optB86b-vdW predicts that ordered Sc0.5In0.5N (I41/amd, tetragonal) has a hole effective mass (harmonic mean over directions) of 0.533 m0.
LAK gives BiNbO4 (I41/amd, tetragonal) a hole effective mass (harmonic mean over directions) of 0.708 m0.
rVV10 gives ordered W0.5Mo0.5O3 (Pm, monoclinic) (remark: doubtful) a hole effective mass (harmonic mean over directions) of 1.779 m0.
revPBE predicts that rhombohedral BiAlO3 (R3c, rhombohedral) has a hole effective mass (harmonic mean over directions) of 2.004 m0.
DFT-PBEsol gives ZrSiN2O (Cm, monoclinic) a hole effective mass (harmonic mean over directions) of 1.427 m0.
DFT-PBEsol gives La2Y2Sc3AlO12 (P-4, tetragonal) (remark: doubtful) a hole effective mass (harmonic mean over directions) of 1.006 m0.
r2SCAN+rVV10 predicts that CoNiTi2O6 (R3, rhombohedral) (remark: not the ground state; doubtful) has a hole effective mass (harmonic mean over directions) of 7.406 m0.
PW91 gives anatase TiO2 (I41/amd) (remark: doubtful) a hole effective mass (harmonic mean over directions) of 1.467 m0. As measured, it has a hole mass of 0.8 m_e (anatase, 298 K).